{"formula": "non-crystalline InGaZnO4", "case": "O atom (of a hydroxyl; neighbours In at 2.09 Å (which has 5 O), Zn at 2.09 Å (4 O), In at 2.27 Å (6 O); H at 1.001 Å; 1.0 Å from the defect) at interstitial H (charge +1; as a hydroxyl; nearest metals In at 2.4 Å, In at 2.7 Å, Zn at 2.8 Å, Ga at 2.8 Å and In at 2.9 Å)", "xc": "r²SCAN with a full core hole", "remark": "such values missed their lab check; a learned potential made the glass", "shift of the onset of the O K-edge absorption (relative to the same atom without the defect) [eV]": 2.03, "shift of the centroid of the O K-edge absorption (relative to the same atom without the defect) [eV]": 0.93}